## bare ruthenium(0001), reaction [C3H8N]* + HfCl4 → Cl* + [C3H8N]HfCl3* at a full inhibitor layer of trimethylamine (bound by NMe3 → C3H8N* + ½ H2; 3.2 per nm²), surface cell area 1.57 nm², p = 10 Pa
transition-state theory on r2SCAN+rVV10 results
remark: not checked against measurements; from a constrained structure, not a true saddle; the top may be a constrained point on the way into the layer; with estimated vibrations
log₁₀ of the Arrhenius prefactor for the surface reaction starting from the adsorbed state, in s⁻¹, at 250 °C: 13.0
log10 of the rate constant from the adsorbed state in s⁻¹ at 250 °C: 10.6

## amorphous Si3N4 with 4.3 NH2 and 4.3 NH per nm², reaction Ru(chd)(CO)3 → Ru(chd)(CO)2* + CO (Ru(chd)(CO)3 = tricarbonyl(1,3-cyclohexadiene)ruthenium) at a full inhibitor layer of acetylacetone (enol) (bound by Hacac + NH2* → C5H7O2* + NH3; 3.4 per nm²), less one molecule per cell,, 1.16 nm² cell, gas at 10 Pa
transition-state theory on r2SCAN+rVV10 results
remark: not checked against measurements; a lower path may exist; from a constrained structure, not a true saddle; its edge-sharing tetrahedra may be unusually reactive; one patch of a glass that a learned potential made; the slab has a lower form; with estimated vibrations
log₁₀ of the Arrhenius prefactor for the surface reaction starting from the adsorbed state, in s⁻¹, at 250 °C: 13.4
log10 of the rate constant from the adsorbed state in s⁻¹ at 250 °C: -9.8